Cs3CeAc3Se8 (No. 166)
functional: r2SCAN+rVV10
Cs 5p orbital occupancy per atom: 6.0
Cs 5p-band center vs. VBM (occupied states): -7.61 eV
Ce 5d orbital occupancy per atom: 2.1
Ce 4f orbital occupancy per atom: 1.0
Ce 4f-band center vs. VBM (occupied states): -0.36 eV
Ac 6d orbital occupancy per atom: 1.7

MgHgPtO4 (No. 74)
functional: DFT-r2SCAN
Hg 5d orbital occupancy per atom: 9.9
Hg 5d-band center vs. VBM (occupied states): -5.51 eV
Pt 5d orbital occupancy per atom: 7.7
Pt 5d-band center vs. VBM (occupied states): -3.58 eV
O 2p orbital occupancy per atom: 5.1
O 2p-band center vs. VBM (occupied states): -3.49 eV

La2Pt4AgGa3 (No. 115)
functional: DFT-r2SCAN
Ag 4d orbital occupancy per atom: 9.8
occupied Ag 4d band center relative to the Fermi level: -5.13 eV
Ga 4s orbital occupancy per atom: 1.2
occupied Ga 4s band center relative to the Fermi level: -6.86 eV
Ga 4p orbital occupancy per atom: 2.2
occupied Ga 4p band center relative to the Fermi level: -3.39 eV

Zr4FeAg (No. 124)
functional: DFT-r2SCAN
Zr 4d orbital occupancy per atom: 3.1
occupied Zr 4d band center relative to the Fermi level: -1.47 eV
Fe 3d orbital occupancy per atom: 6.9
occupied Fe 3d band center relative to the Fermi level: -1.93 eV
Ag 4d orbital occupancy per atom: 9.7
occupied Ag 4d band center relative to the Fermi level: -5.63 eV

C6H3Li2N3O7 (No. 4)
functional: r2SCAN+rVV10
C 2p orbital occupancy per atom: 2.3
C 2p-band center vs. VBM (occupied states): -5.64 eV
O 2p orbital occupancy per atom: 4.6
O 2p-band center vs. VBM (occupied states): -3.22 eV
N 2p orbital occupancy per atom: 2.8
N 2p-band center vs. VBM (occupied states): -4.62 eV

CuAs7PS7Cl (No. 14)
functional: r2SCAN+rVV10
S 3p orbital occupancy per atom: 4.4
S 3p-band center vs. VBM (occupied states): -3.06 eV
Cl 3p orbital occupancy per atom: 5.6
Cl 3p-band center vs. VBM (occupied states): -2.62 eV

C12H12Cu3N8 (No. 2)
functional: r2SCAN+rVV10
H 1s orbital occupancy per atom: 0.7
H 1s-band center vs. VBM (occupied states): -7.52 eV

MgMnV2O6 (No. 8)
functional: r2SCAN+U
Mn 3d orbital occupancy per atom: 5.2
Mn 3d-band center vs. VBM (occupied states): -2.66 eV
V 3d orbital occupancy per atom: 2.9
V 3d-band center vs. VBM (occupied states): -3.58 eV
O 2p orbital occupancy per atom: 5.1
O 2p-band center vs. VBM (occupied states): -3.99 eV

monoclinic gadolinium orthosilicate
functional: DFT-r2SCAN
Gd 5d orbital occupancy per atom: 1.1
Gd 5d-band center vs. VBM (occupied states): -2.45 eV
Gd 4f orbital occupancy per atom: 7.1
Gd 4f-band center vs. VBM (occupied states): -2.14 eV
Si 3p orbital occupancy per atom: 0.9
Si 3p-band center vs. VBM (occupied states): -3.86 eV

CsTe2Se (No. 2)
functional: r2SCAN+rVV10
Cs 5p orbital occupancy per atom: 6.0
Cs 5p-band center vs. VBM (occupied states): -8.92 eV
Te 5s orbital occupancy per atom: 1.9
Te 5s-band center vs. VBM (occupied states): -11.10 eV
Te 5p orbital occupancy per atom: 4.2
Te 5p-band center vs. VBM (occupied states): -2.75 eV

CaCu5-type YbNi5
functional: DFT-r2SCAN
Yb 5d orbital occupancy per atom: 2.4
occupied Yb 5d band center relative to the Fermi level: -3.17 eV
Yb 4f orbital occupancy per atom: 13.5
occupied Yb 4f band center relative to the Fermi level: -0.73 eV
Ni 3d orbital occupancy per atom: 8.8
occupied Ni 3d band center relative to the Fermi level: -2.01 eV

TiPd8Ge2 (No. 12)
functional: DFT-r2SCAN
Ti 3d orbital occupancy per atom: 2.6
occupied Ti 3d band center relative to the Fermi level: -2.37 eV
Pd 4d orbital occupancy per atom: 9.3
occupied Pd 4d band center relative to the Fermi level: -3.05 eV
Ge 4s orbital occupancy per atom: 1.4
occupied Ge 4s band center relative to the Fermi level: -9.22 eV

Sc6GaTe5 (No. 12)
functional: r2SCAN+rVV10
Sc 3d orbital occupancy per atom: 1.9
occupied Sc 3d band center relative to the Fermi level: -2.63 eV
Ga 4s orbital occupancy per atom: 1.3
occupied Ga 4s band center relative to the Fermi level: -6.60 eV
Ga 4p orbital occupancy per atom: 2.8
occupied Ga 4p band center relative to the Fermi level: -1.78 eV

CaLa2In2 (No. 127)
functional: DFT-r2SCAN
In 5p orbital occupancy per atom: 2.5
occupied In 5p band center relative to the Fermi level: -1.01 eV

Ni5Ir3 (No. 65)
functional: DFT-r2SCAN
Ni 3d orbital occupancy per atom: 8.8
occupied Ni 3d band center relative to the Fermi level: -2.13 eV
Ir 5d orbital occupancy per atom: 8.0
occupied Ir 5d band center relative to the Fermi level: -3.69 eV

Au6Zn (P4/mmm)
functional: DFT-r2SCAN
Au 5d orbital occupancy per atom: 9.8
occupied Au 5d band center relative to the Fermi level: -4.33 eV
Zn 3d orbital occupancy per atom: 10
occupied Zn 3d band center relative to the Fermi level: -7.82 eV